Computed values

* Fe2GaAs [P21], (100) surface, 4.5 Å film: DFT (PBE) (remark: doubtful) density of electronic states g(E) within roughly 0.2 eV on either side of the Fermi level 1.288 states/eV per atom
* cobalt monophosphide (CoP), film, in (100) orientation,, thickness ≈ 8 Å: DFT (PBE) density of electronic states g(E) within roughly 0.2 eV on either side of the Fermi level 0.646 states/eV per atom
* AgTiGe, film, in (10-10) orientation,, approximately 12 Å thick, indexed in the ordered unit cell, with Tl on the outermost Ag sites: DFT (PBEsol) density of electronic states g(E) within roughly 0.2 eV on either side of the Fermi level 0.912 states/eV per atom, highest spin moment of any atom 0.000 μB
* Pd$_{3}$PtTe$_{4}$, film, in (10-10) orientation,, approx. thickness 7 Å, S instead of the outermost Te: DFT (PBEsol) (remark: doubtful) density of electronic states g(E) within roughly 0.2 eV on either side of the Fermi level 0.733 states/eV per atom
* Au3Cu [Pm-3m], (111) surface, 6.9 Å film: r2SCAN meta-GGA (remark: doubtful) density of electronic states g(E) within roughly 0.2 eV on either side of the Fermi level 0.421 states/eV per atom
* Ti$_{2}$VC$_{2}$N [I4mm, tetragonal], (110) surface plane, 8.4 Å thick layer: revPBE density of electronic states g(E) within roughly 0.2 eV on either side of the Fermi level 0.346 states/eV per atom
* La2HgPbSi2(010) surface [Imm2, #44], 6.8 Å film: DFT (PBEsol) density of electronic states g(E) within roughly 0.2 eV on either side of the Fermi level 0.658 states/eV per atom
* MoAl$_{5}$ [P6$_{3}$22, hexagonal], (10-10) surface plane, 4.3 Å thick layer: DFT (PBEsol) density of electronic states g(E) within roughly 0.2 eV on either side of the Fermi level 0.686 states/eV per atom
* TiMoSi2 [Imm2], (100) surface, 6.2 Å film: DFT (PBEsol) density of electronic states g(E) within roughly 0.2 eV on either side of the Fermi level 0.642 states/eV per atom
* vanadium aluminum carbide MAX phase: DFT (PBEsol) density of electronic states g(E) within roughly 0.2 eV on either side of the Fermi level 0.551 states/eV per atom
* AgCuNiSn [F-43m]: r2SCAN meta-GGA density of electronic states g(E) within roughly 0.2 eV on either side of the Fermi level 0.375 states/eV per atom, mean magnitude of the group velocity on the Fermi surface 8.859 10⁵ m/s, Hill-averaged shear modulus G$_{H}$ 30.81 GPa, polycrystalline Young's modulus (Hill) 85.76 GPa, elastic tensor component C$_{11}$ 143.2 GPa, elastic tensor component C$_{12}$ 126.2 GPa
* Ga$_{3}$NSb$_{2}$ [I-4m2, tetragonal], (100) surface plane, 7.8 Å thick layer: DFT (PBEsol) density of electronic states g(E) within roughly 0.2 eV on either side of the Fermi level 0.170 states/eV per atom
* TiNiSi$_{4}$ [R-3m, rhombohedral]: DFT-LDA density of electronic states g(E) within roughly 0.2 eV on either side of the Fermi level 0.325 states/eV per atom
* FeNi3ZnAl3 [P4mm], (110) surface, 10.3 Å film: DFT (PBE) density of electronic states g(E) within roughly 0.2 eV on either side of the Fermi level 0.663 states/eV per atom, DOS spin polarization near E$_{F}$ -16.80 %, highest spin moment of any atom 2.038 μB
* Hf$_{2}$TiCN$_{2}$ [Imm2, orthorhombic]: r2SCAN meta-GGA density of electronic states g(E) within roughly 0.2 eV on either side of the Fermi level 0.306 states/eV per atom
* PtCu$_{3}$ [C2/m, monoclinic], (010) surface plane, 4.1 Å thick layer: DFT (PBEsol) density of electronic states g(E) within roughly 0.2 eV on either side of the Fermi level 0.488 states/eV per atom